Computed values

Formula	Symmetry	System	Method	Remark	Three-axis average of the transverse orbital MR at a field-mean free path product of 100 T nm [%]	Three-axis average of the transverse orbital MR at a field-mean free path product of 1000 T nm [%]	Orbital Δρ/ρ (B ∥ I, three-axis average, Bℓ = 100 T nm) [%]	Orbital Δρ/ρ (B ∥ I, three-axis average, Bℓ = 1000 T nm) [%]
YIr2Si2	P4/nmm	r2SCAN structure	r2SCAN + SOC + Boltzmann transport with a constant mean free path	not checked against measurements	1.1	32	0.21	5.2
Ta₂N	P3̄m1, trigonal	r2SCAN structure	r2SCAN + Boltzmann transport with a constant mean free path	not checked against measurements	1.5	32	0.66	15
Zr3Hg	Pm-3n	r2SCAN structure	LAK + Boltzmann transport with a constant mean free path	not checked against measurements	2.0	44	1.2	23
Zn₅La	P6/mmm, hexagonal	r2SCAN structure	LAK + Boltzmann transport with a constant mean free path	not checked against measurements	1.7	39	0.76	15